formula  space group  system  theory  remark  result
iron cobalt silicide FeCoSi  Pnma, orthorhombic  (010)-oriented surface, 3.7 Å film  HSE  doubtful  WF 4.35 eV
hafnium disilicide (HfSi2)  P6222, hexagonal  (11-20)-oriented surface, 10.6 Å film  GGA-PBEsol  -  γ_surf 1.99 J/m²
Ti-Sc-Al compound Ti9ScAl26  I4/mmm, tetragonal  -  GGA-PBEsol  -  density of electronic states g(E) within roughly 0.4 eV on either side of the Fermi level 0.508 states/eV per atom
lead zinc sulfide Pb3Zn2S5  C2/m, monoclinic  (010)-oriented surface, 4.1 Å film  HSEsol+SOC  -  ionization potential (IP) 6.01 eV
CdBaOPo(11-20)  P63mc, hexagonal  6.7 Å film  r²SCAN  -  γ_surf 0.37 J/m²
palladium nickel germanide PdNiGe  P-62m, hexagonal  (10-10)-oriented surface, 10.8 Å film  HSE12s  -  WF 4.61 eV
radium calcium arsenide RaCa2As2  P-3m1, trigonal  (11-20)-oriented surface, 12.2 Å film  HISS+SOC  doubtful: it includes the strain energy of another functional's geometry  γ_surf 0.73 J/m²
barium yttrium nickel oxide BaY2NiO5  Immm, orthorhombic  (100)-oriented surface, 5.6 Å film  HISS  not the ground state; doubtful: it includes the strain energy of another functional's geometry  γ_surf 1.50 J/m²
LaTaO4  Cmc21  Te substituting for Ta, 1 in 4  HSE  -  calculated largest energy gap near the Fermi level 2.018 eV; calculated occupied-unoccupied gap 1.092 eV; total magnetic moment per cell 1 Bohr magnetons; maximum spin magnetic moment on a single atom 0.181 Bohr magnetons
Cr-Ru compound CrRu3  Pmmn, orthorhombic  -  PBEsol+DMFT  -  largest long-lived d-shell local moment in the paramagnetic state 0.393 Bohr magnetons; largest instantaneous d-shell moment m_inst 2.115 Bohr magnetons; quasiparticle mass enhancement 1.264
Pt-Au compound PtAu3  -  thin (11-20)-oriented layer, about 7 Å thick ({110} on the underlying cubic axes), with Pd for the outermost Au  GGA-PBEsol  -  ⟨dNN⟩ 2.672 Å; out-of-plane distance between the outermost atoms 5.391 Å; nearest-neighbour separation between a substitutional atom and the host film 2.684 Å
Co10InRh3Ni2  Pm  -  HSE  doubtful: it includes the strain energy of another functional's geometry  mixing energy relative to Co5In2Ni and Co5Rh2Ni in the R3m structure -73.60 meV/atom